With r²SCAN, we obtain for the recoil ejection of F from the surface of silicon (100) (clean p(2×2) asymmetric-dimer starting surface, HF uptake 1.7 nm⁻²) (T = 0 K, cell area A = 1.18 nm², outward recoil ⊥ surface, outermost F bound to 1 surface Si) (remark: on a coarse k-mesh that may miss the band edges) a calculated band gap Eg of the slab prior to recoil of 0.79 eV.

With r²SCAN, we obtain for the recoil ejection of H from the surface of α-cristobalite SiO2(101) with 4.9 OCH3 per nm² (kick along the outward normal to the H atom, which has 1 H-C bond to the surface and is outermost, 1.63 nm² cell at 0 K) (remark: on a coarse k-mesh that may miss the band edges) a calculated band gap Eg of the slab prior to recoil of 6.32 eV.